Simulation summary

When CuLiNaOF₂ (P-1) is calculated with DFT (r2SCAN), the mass density is 3.98 g/cc, the energy relative to competing phases is 58 meV/atom and the energy of cohesion is 4.10 eV/atom.